First-principles data

## AlTaN2O in Cc, (010) surface, 6.1 Å film
vdW-DF-cx results
remark: doubtful: it includes the strain energy of another functional's geometry
surface energy: 1.8 J/m²